transition-state theory on HSE06-D3(BJ)//r²SCAN+rVV10 predicts that the etch step (*O)2SiF2 + Cl(g) → (*O)SiClF2 + *O• (Cl• breaking the Si-O back bond, from the Si side; once the site has reacted with 1 HF) on α-cristobalite SiO2(101) with an F coverage of 4.9 nm⁻² (1.63 nm² cell) (remark: this method missed its lab check on barriers; semilocal DFT tends to lower or remove radicals' barriers; without the halogen atom's spin-orbit coupling) has a log10 of the rate of crossing the barrier in s⁻¹ (from the gas at 1 Torr, per free site, 25 °C) of -20.5, a log10 of the rate of crossing the barrier in s⁻¹ (from the gas at 1 Torr, per free site, 250 °C) of -9.8 and a log10 of the rate of crossing the barrier in s⁻¹ (from the gas at 1 Torr, per free site, 600 °C) of -4.0.